Simulation summary

- ZnCa$_{2}$BaO$_{4}$ in #65: PBEsol+U (remark: doubtful: the cell and its end members may not have kept one structure) formation energy referenced to the Cmmm phases of Ca$_{3}$ZnO$_{4}$ and Ba$_{3}$ZnO$_{4}$ 34.48 meV atom⁻¹
- ZnCaBa$_{2}$O$_{4}$ in #65: MACE-MPA-0 (machine-learned potential) (remark: doubtful: the cell and its end members may not have kept one structure) formation energy referenced to the Cmmm phases of Ca$_{3}$ZnO$_{4}$ and Ba$_{3}$ZnO$_{4}$ 107.4 meV atom⁻¹